Q: What does r2SCAN give for a Si dangling bond (backed by three Si, a centre of the Pb family) near the interface of Si(110) covered by nitrided SiO₂ (0.8 Å deep in Si, measured from interface 1) (remark: one site in one model; shallow levels aren't counted)?
A: The stable charge with the Fermi level at the VBM of Si is 0.00 e and the stable charge with the Fermi level at the CBM of Si is -1 e.